Calculated properties

When ABC-type thermal ALD of Pt on Pt(111) (A = Pt(acac)2, B = HI, C = H$_{2}$) (doses: 10 Pa for 2 s then 100 Pa for 10 s then 100 Pa for 10 s, with 5 s purges, acac: acetylacetonate) is calculated with a mean-field microkinetic model on RPBE//rev-vdW-DF2 (worse than guessing on published processes) (remark: this model missed its lab check; the model has no sink for the precursor's carbon, so any that stays limits growth; no growth of Pt; that may be false, as this functional puts deposition too far uphill), the net per-cycle Pt growth at 100 °C is 0.00 atoms/nm², the net per-cycle Pt growth at 200 °C is 0.00 atoms/nm², the net per-cycle Pt growth at 300 °C is 0.00 atoms/nm² and the net per-cycle Pt growth at 400 °C is -0.036 atoms/nm².